Simulation summary

* ordered Hf₀.₅Ti₀.₅O₂ in C2/m, #12: HSEsol computed smallest direct gap 4.564 eV